First-principles data

gas-phase dissociative electron attachment e⁻ + NMe2Pr → CH2NMe2⁻ + C2H5, parent molecule: N,N-dimethylpropylamine by B2GP-PLYP-D3(BJ)//ωB97X-D3(BJ) (remark: not checked against measurements) → thermochemical threshold energy at 0 K 3.62 eV